Simulation summary

Calculations on TiNbWAl [P4mm, No. 99] (under 7.5 GPa) with vdW-DF3-opt2 yield a density of electronic states g(E) within roughly 0.2 eV on either side of the Fermi level of 0.530 states/eV per atom and an avg. Fermi velocity vF of 2.940 10⁵ m/s.

With PBEsol+U, we obtain for Y₅AsSb₄ [I4/mmm, No. 139] a density of electronic states g(E) within roughly 0.2 eV on either side of the Fermi level of 0.143 states/eV per atom.

With WC, we obtain for In2SnGeAs2 [P1] a density of electronic states g(E) within roughly 0.2 eV on either side of the Fermi level of 0.223 states/eV per atom.

With LDA, we obtain for CaCuAl [P4/nmm, No. 129] (lattice parameters set to CaPtAl values) a density of electronic states g(E) within roughly 0.2 eV on either side of the Fermi level of 0.525 states/eV per atom.

Calculations on ScAgGa [P-6m2, No. 187] (uniaxially strained by +1.5% along [1-100]) with rSCAN yield a density of electronic states g(E) within roughly 0.2 eV on either side of the Fermi level of 0.691 states/eV per atom, an avg. Fermi velocity vF of 4.364 10⁵ m/s, an E_strained − E_unstrained of 2.085 meV atom⁻¹ and a σ (uniaxial, tension positive) of 2.410 GPa.

Calculations on RuRhZnSn [F-43m, No. 216] with rev-vdW-DF2 yield a density of electronic states g(E) within roughly 0.2 eV on either side of the Fermi level of 0.309 states/eV per atom and an avg. Fermi velocity vF of 7.347 10⁵ m/s.

With PBEsol, we obtain for TiPt2Ni [P4/mmm] a density of electronic states g(E) within roughly 0.2 eV on either side of the Fermi level of 0.310 states/eV per atom and an avg. Fermi velocity vF of 2.765 10⁵ m/s.

With PBEsol, we obtain for In₄GaN₂Sb₃ [R3m, No. 160] (remark: doubtful) a density of electronic states g(E) within roughly 0.2 eV on either side of the Fermi level of 0.244 states/eV per atom.

Calculations on Hf₃CO₂ [Immm, No. 71] ((001) biaxial strain, ε = +1%) with HISS+SOC yield a density of electronic states g(E) within roughly 0.2 eV on either side of the Fermi level of 0.218 states/eV per atom, an E_strained − E_unstrained of 3.269 meV atom⁻¹ and an average in-plane normal stress (+ tensile, − compressive) of 4.277 GPa.

Calculations on TiPdP [P-62m, No. 189] with r2SCAN yield a density of electronic states g(E) within roughly 0.2 eV on either side of the Fermi level of 0.805 states/eV per atom.

With PBEsol, we obtain for HfPt₅Al₄ [P4/mmm, No. 123] a density of electronic states g(E) within roughly 0.2 eV on either side of the Fermi level of 0.427 states/eV per atom.

Calculations on TiCo₃Ga₄ [P4/mmm, No. 123] with HSE06 yield a density of electronic states g(E) within roughly 0.2 eV on either side of the Fermi level of 0.235 states/eV per atom, a Voigt–Reuss–Hill shear modulus of 102.1 GPa, an isotropic Young's modulus in the Voigt–Reuss–Hill (VRH) scheme of 256.1 GPa, a C11 of 310.9 GPa, a C12 of 103.7 GPa and a C13 of 123.5 GPa.

Calculations on Pt₂Si [Fm-3m, No. 225] with LDA yield a density of electronic states g(E) within roughly 0.2 eV on either side of the Fermi level of 0.556 states/eV per atom and an avg. Fermi velocity vF of 5.058 10⁵ m/s.

With LDA, we obtain for NbPt₂ [Immm, No. 71] a density of electronic states g(E) within roughly 0.2 eV on either side of the Fermi level of 0.558 states/eV per atom and an avg. Fermi velocity vF of 6.068 10⁵ m/s.

Calculations on Hf₂Ta₂CN₃ [P3m1, No. 156] with HSE06 yield a density of electronic states g(E) within roughly 0.2 eV on either side of the Fermi level of 0.311 states/eV per atom.

Calculations on NbNiCu₂ [Pmmn, No. 59] with HSEsol yield a density of electronic states g(E) within roughly 0.2 eV on either side of the Fermi level of 0.422 states/eV per atom.

With r2SCAN, we obtain for Ni₂Au [Fd-3m, No. 227] a density of electronic states g(E) within roughly 0.2 eV on either side of the Fermi level of 0.903 states/eV per atom, a direction-averaged Drude plasma frequency of 5.478 eV and a (ρλ)_avg over directions of 6.817 10⁻¹⁶ Ω m².

Calculations on LaRu₂BGe₂ [P4/mmm, No. 123] with r2SCAN (remark: doubtful: the average over energy may be far from the value at the Fermi level itself, and can even change the other way) yield a density of electronic states g(E) within roughly 0.2 eV on either side of the Fermi level of 0.457 states/eV per atom.

With HSE06, we obtain for VMoN₂ [P-3m1, No. 164] a density of electronic states g(E) within roughly 0.2 eV on either side of the Fermi level of 0.391 states/eV per atom and an avg. Fermi velocity vF of 5.800 10⁵ m/s.

Calculations on TaW₃CN₃ [P3m1, No. 156] with LDA yield a density of electronic states g(E) within roughly 0.2 eV on either side of the Fermi level of 0.722 states/eV per atom.

With LDA, we obtain for W3Cr [Cmmm] a density of electronic states g(E) within roughly 0.2 eV on either side of the Fermi level of 0.641 states/eV per atom and an avg. Fermi velocity vF of 5.464 10⁵ m/s.

Calculations on NbW [Cmmm, No. 65] (under 7.5 GPa) with r2SCAN yield a density of electronic states g(E) within roughly 0.2 eV on either side of the Fermi level of 0.601 states/eV per atom, an avg. Fermi velocity vF of 7.728 10⁵ m/s, a direction-averaged Drude plasma frequency of 8.319 eV and a (ρλ)_avg over directions of 6.678 10⁻¹⁶ Ω m².

With r2SCAN, we obtain for SrAgGa [Imm2, No. 44] a density of electronic states g(E) within roughly 0.2 eV on either side of the Fermi level of 0.462 states/eV per atom, a direction-averaged Drude plasma frequency of 3.478 eV and a (ρλ)_avg over directions of 23.43 10⁻¹⁶ Ω m².

Calculations on Ag3ZnIn2 [P4/mmm] (on the lattice of Mg3ZnIn2) with HSE06 yield a density of electronic states g(E) within roughly 0.2 eV on either side of the Fermi level of 0.288 states/eV per atom.

With PBEsol, we obtain for Ru₅Cu [P-62m, No. 189] (lattice parameters set to Ru₅Pt values) a density of electronic states g(E) within roughly 0.2 eV on either side of the Fermi level of 0.909 states/eV per atom, a direction-averaged Drude plasma frequency of 4.163 eV, a Drude plasma frequency for light polarized in the basal plane of 4.050 eV, an intraband plasma energy for polarisation parallel to the c axis of 4.380 eV, a (ρλ)_avg over directions of 10.24 10⁻¹⁶ Ω m² and a basal-plane ρλ of 10.96 10⁻¹⁶ Ω m².

With TM, we obtain for HfFe₄Pd [F-43m, No. 216] a density of electronic states g(E) within roughly 0.2 eV on either side of the Fermi level of 0.848 states/eV per atom, a spin polarization near EF of -30.53 % and a maximum spin magnetic moment on a single atom of 2.196 μ_B.

Calculations on V2MoCr [F-43m] with PBEsol yield a density of electronic states g(E) within roughly 0.2 eV on either side of the Fermi level of 0.880 states/eV per atom and an avg. Fermi velocity vF of 4.959 10⁵ m/s.

Calculations on Pt5ZnSe [P4/mmm] with r2SCAN yield a density of electronic states g(E) within roughly 0.2 eV on either side of the Fermi level of 0.362 states/eV per atom.

Calculations on IrGe₂ [I4/mcm, No. 140] with r2SCAN yield a density of electronic states g(E) within roughly 0.2 eV on either side of the Fermi level of 0.325 states/eV per atom and a ΔE (vs. Fm-3m phase) of 102.2 meV atom⁻¹.

Calculations on TaCu₂In [Fm-3m, No. 225] (+3% biaxial strain parallel to (110), zero out-of-plane strain) with r2SCAN yield a density of electronic states g(E) within roughly 0.2 eV on either side of the Fermi level of 0.460 states/eV per atom, an avg. Fermi velocity vF of 3.823 10⁵ m/s, an E_strained − E_unstrained of 27.71 meV atom⁻¹ and an average in-plane normal stress (+ tensile, − compressive) of 9.022 GPa.

With rVV10, we obtain for Hf₂NbSe₆ [R-3, No. 148] a density of electronic states g(E) within roughly 0.2 eV on either side of the Fermi level of 0.518 states/eV per atom, a Voigt–Reuss–Hill shear modulus of 24.46 GPa, an isotropic Young's modulus in the Voigt–Reuss–Hill (VRH) scheme of 60.39 GPa, a C11 of 110.6 GPa, a C12 of 23.90 GPa and a C13 of 13.14 GPa.

With PBEsol, we obtain for Ag₃CuNi₂Sn₂ [Amm2, No. 38] a density of electronic states g(E) within roughly 0.2 eV on either side of the Fermi level of 0.466 states/eV per atom, a Voigt–Reuss–Hill shear modulus of 35.93 GPa, an isotropic Young's modulus in the Voigt–Reuss–Hill (VRH) scheme of 98.48 GPa, a Poisson's ratio (Hill) of 0.370, a polycrystalline P-wave velocity of 4.199 km s⁻¹ and a vt (polycrystal) of 1.904 km s⁻¹.